{"compound": "YAu2In", "space_group": "P63/mmc", "method": "PBEsol", "remark": "without LO-TO splitting", "maximum zone-center phonon frequency (no LO-TO splitting) [1/cm]": 163}
{"compound": "Ni2Pt", "space_group": "No. 141", "method": "r2SCAN", "remark": "doubtful", "volume [Å³ per atom]": 12.3}
{"compound": "Ag2Br4Pb", "space_group": "No. 12", "system": "(110)-oriented surface, 12.7 Å thick film", "method": "HSE06", "calculated direct gap E_g,dir [eV]": 3.660}
{"compound": "FePt2Ta", "space_group": "No. 139", "system": "(100)-oriented surface, 5.7 Å thick film", "method": "HISS", "remark": "doubtful: it includes the strain energy of another functional's geometry", "specific surface energy [J/m^2]": 2.64}
{"compound": "Ir2MoRh", "space_group": "No. 63", "system": "Mn at the Rh position (Mn_Rh), 1 in every 8 substituted", "method": "vdW-DF-cx", "D(E) averaged from about 0.4 eV below to about 0.4 eV above E_F [states/eV per atom]": 0.665}
{"compound": "MnB2", "space_group": "P6/mmm", "system": "W substituting for Mn, 1 in 8", "method": "HISS", "remark": "not the ground state", "D(E) averaged from about 0.4 eV below to about 0.4 eV above E_F [states/eV per atom]": 0.166, "spin polarisation near the Fermi level [%]": 40.65, "net magnetic moment of the simulation cell (spin only) [μ_B]": 23.65, "highest spin magnetic moment among all atomic sites [μ_B]": 3.678}
{"compound": "CoFe3NiPt5", "space_group": "No. 6", "method": "MACE-MPA-0 (machine-learned potential)", "bulk modulus B_0 [GPa]": 212}
{"compound": "A15 IrNb3", "system": "Si at the Ir position (Si_Ir), 25% Si doping", "method": "LDA", "D(E) averaged from about 0.4 eV below to about 0.4 eV above E_F [states/eV per atom]": 0.847}
{"compound": "sodium iodate", "space_group": "No. 62", "system": "(100)-oriented surface, 6.4 Å thick film", "method": "HSEsol", "calculated direct gap E_g,dir [eV]": 5.153}
{"compound": "HgS3Zn2", "space_group": "No. 146", "method": "MS2", "calculated widest gap in the density of states around E_F [eV]": 1.272, "calculated electronic gap between occupied and empty levels [eV]": 1.272}
{"compound": "Co3Fe2Mn", "space_group": "No. 65", "system": "(010)-oriented surface, 8.0 Å thick film", "method": "HSE06", "WF [eV]": 4.37}
{"compound": "GaGe3Ir4Y2", "space_group": "No. 115", "system": "neutral Y vacancy (V_Y), calculated in a cell of 30 atoms", "method": "optPBE-vdW", "D(E) averaged from about 0.4 eV below to about 0.4 eV above E_F [states/eV per atom]": 0.464}